First-principles data

HSE06 hybrid DFT predicts that Mg replacing Al in α-AlF$_3$ (remark: a lower state may be missing; the carriers may be the host's own; a charge may not be stable; the host's gap may be too narrow; not checked against measurements) has a (+/0) CTL above the VBM of 0.57 eV and a (+/0) CTL below the CBM of 9.96 eV.
HSE06 hybrid DFT gives an adatom of W on free-standing monolayer h-BN (remark: such values missed their lab check) a (+/0) CTL above the VBM of 1.68 eV, an ε(+1/0) vs. vacuum of -4.88 eV, a (0/-) CTL above the VBM of 5.07 eV and an ε(0/-1) vs. vacuum of -1.50 eV.
G0W0 from r²SCAN + r²SCAN+rVV10 relaxation energies predicts that interstitial C in alpha-GeSe (Pnma) (remark: a lower state may be missing; a charge may not be stable; not converged with the cell's size; not checked against measurements) has a (-/2-) CTL above the VBM of 0.59 eV.
HISS predicts that an interstitial Ta atom in baddeleyite-type HfO$_2$ (total magnetic moment 0 μB for q = +3 and 1 μB for q = +2) (remark: the spin is unsure; this method missed its lab check) has a (3+/2+) CTL above the VBM of 4.01 eV and a (3+/2+) CTL below the CBM of 2.57 eV.